DFT results

Calculations on the initial uptake of (cyclopentadienyl)tris(dimethylamido)hafnium with no inhibitor on bare Cu(100) surface relative to amorphous SiO₂ with 4.1 OH nm⁻² (precursor supplied at 10 Pa) with transition-state theory on optB88-vdW//r2SCAN+rVV10 (no better than guessing on published processes) (remark: r2SCAN+rVV10 missed its lab check on sticking probabilities; first steps on ideal surfaces, not a film's selectivity; one patch of a glass that a learned potential made; the slab has a lower form; this approach missed its lab check on selectivity; uptake on Cu(100) may be too high) yield a log10 of the uptake rate on Cu(100) over that on SiO2 (250 °C) of -4.3.